Simulation summary

r2SCAN with HSE06 band edges run on CeHf3O8 in P-1, v_Hf, site 2i at 0.23 0.71 0.99 (remark: further charges may be stable) finished: (2+/+) defect level above the top of the valence band = 0.47 eV, (2+/+) defect level below the bottom of the conduction band = 3.45 eV, (+/0) defect level above the top of the valence band = 1.42 eV, (+/0) defect level below the bottom of the conduction band = 2.50 eV, (0/−) defect level above the top of the valence band = 1.67 eV, (0/−) defect level below the bottom of the conduction band = 2.25 eV
HSE06 run on AuPS4 in P-1, Br on S's site, site 2i at 0.33 0.97 0.83 finished: (+/0) defect level above the top of the valence band = 0.72 eV, (+/0) defect level below the bottom of the conduction band = 1.15 eV, (0/−) defect level above the top of the valence band = 1.49 eV, (0/−) defect level below the bottom of the conduction band = 0.37 eV
DD-RSH-CAM run on gamma-tantalum oxynitride, F_O, site 4i at 0.14 0 0.51 (remark: further charges may be stable) finished: (+/0) defect level above the top of the valence band = 3.85 eV, (+/0) defect level below the bottom of the conduction band = 0.01 eV
r2SCAN with HSE06 band edges run on 2H-BaNiO3 in P63/mmc, Ba on Ni's site (remark: further charges may be stable) finished: (+/0) defect level above the top of the valence band = 1.82 eV, (+/0) defect level below the bottom of the conduction band = 1.43 eV, (0/−) defect level above the top of the valence band = 1.96 eV, (0/−) defect level below the bottom of the conduction band = 1.29 eV
r2SCAN with HSE06 band edges run on KBi2CuS4 in Cmc2_1, H_i (remark: further charges may be stable) finished: (+/−) defect level above the top of the valence band = 1.44 eV, (+/−) defect level below the bottom of the conduction band = 0.06 eV
DD-RSH-CAM run on ordered CdSe0.75S0.25 in Pmn2_1, v_S (remark: further charges may be stable) finished: (2+/0) defect level above the top of the valence band = 1.38 eV, (2+/0) defect level below the bottom of the conduction band = 0.86 eV
PBE0 run on hafnium silicate in I4_1/amd, (B_Si + Si_Hf) complex finished: (0/−) defect level above the top of the valence band = 1.91 eV, (−/2−) defect level above the top of the valence band = 6.22 eV, (2−/3−) defect level above the top of the valence band = 6.63 eV
r2SCAN with HSE06 band edges run on ordered ZnSe0.2S0.8 in I-4m2, F_S, site 4f at 0 0.5 0.05 finished: (+/−) defect level above the top of the valence band = 2.31 eV, (+/−) defect level below the bottom of the conduction band = 0.74 eV